* In2HfY [P4/mmm]: r2SCAN+SOC formation energy -0.32 eV per atom
* SnAuV4C2 [P-6m2]: rVV10 formation energy -0.31 eV per atom
* NbPd4 [I4/m]: MS1 formation energy -0.41 eV per atom
* Ag3BaSi [R3m]: PBEsol+SOC (remark: doubtful: it includes the strain energy of another functional's geometry) formation energy -0.18 eV per atom
* SrMgGa3 [I-4m2]: vdW-DF3-opt1 formation energy -0.44 eV per atom
* cubic mercuric fluoride: GGA-PBEsol formation energy -1.41 eV per atom [experimental value: formation enthalpy -422.6 kJ/mol, or -1.46 eV/atom (fluorite (C1), 298.15 K)]
* ordered Zn0.5Hg0.5SnAs2 [I-4]: r2SCAN+D3(BJ)+SOC formation energy -0.15 eV per atom
* Rh2PdSi2 [P4/mbm]: GGA-PBEsol formation energy -0.79 eV per atom
* ScFBrI [R3m]: RPA@r2SCAN formation energy -2.44 eV per atom
* InKH2F4 [I422]: r²SCAN formation energy -2.05 eV per atom
* Ti2PdSi2 [P4/mbm]: PET-OMat-S (machine-learned potential) formation energy -0.80 eV per atom
* NbSi3CGe3 [Pmm2]: LDA formation energy 0.27 eV per atom
* Y2Ge2O7 (yttrium pyrogermanate) [C2/m]: MS1 formation energy -2.78 eV per atom
* half-Heusler SnCoV [F-43m]: RPA@r2SCAN formation energy -0.18 eV per atom
* AuNaI2 [P63/mmc]: MS2 (remark: doubtful: it includes the strain energy of another functional's geometry) formation energy -0.66 eV per atom
* Ta2WCN2 [Cm]: PET-MAD-S 1.6 (machine-learned potential) formation energy -0.85 eV per atom
* As2O2Se [I4/mmm]: GGA-PBEsol formation energy -0.59 eV per atom
* rhombohedral perovskite AlBiO3: r2SCAN+D3(BJ) formation energy -2.32 eV per atom
* HgAg2GeTe4 [I-42m]: BLYP+D3(BJ) formation energy 0.06 eV per atom
* CaAu2Si [R-3m]: GGA-PBEsol formation energy -0.47 eV per atom
* SnCuBaGe2 [I4mm]: HSE formation energy -0.35 eV per atom
* CaZnGe [P4/nmm]: TPSS (remark: doubtful: it includes the strain energy of another functional's geometry) formation energy -0.53 eV per atom
* gamma′-GaSe [R-3m]: LDA formation energy -0.55 eV per atom [experimental value: GaSe (phase not stated): formation enthalpy -38 kcal/mol, or -0.824 eV/atom (298 K)]
* Ni4ReSc [F-43m]: GGA-PBEsol formation energy -0.12 eV per atom